Simulation summary

* MgAl$_{2}$O$_{4}$ spinel, Ti$_\text{Mg}$: DD-RSH-CAM minimum Ti–O interatomic distance in charge state +2 1.81 Å, Δr(Ti) from the lattice site, q = +2 0.00 Å, minimum Ti–O interatomic distance in charge state +1 1.92 Å, Δr(Ti) from the lattice site, q = +1 0.00 Å, minimum Ti–O interatomic distance in charge state 0 2.03 Å, Δr(Ti) from the lattice site, q = 0 0.00 Å